| Compound | System | Functional | Remark | ⁷³Ge principal hyperfine coupling constant of smallest magnitude [MHz] | ⁷³Ge hyperfine principal value A2 (ordered by magnitude) [MHz] | Germanium-73 hyperfine interaction along the principal axis of strongest coupling [MHz] |
|---|---|---|---|---|---|---|
| rutile germanium dioxide | scandium dopant on a germanium site (Sc_Ge), charge 0, spin 1/2, about Cs symmetry, nucleus: Ge with 6 O at 1.81 to 1.95 Å, 1.95 Å from the atom with the most spin | HSE | the isotropic part lacks core polarization | 6.58 | 6.99 | 7.47 |